Simulation summary

Within AM05, a substitutional Zn impurity at the Al site in orthorhombic Al3 Ti4 [No. 65] (1 in 12) is found to have a DOS within ~0.4 eV of EF of 0.734 states/eV per atom.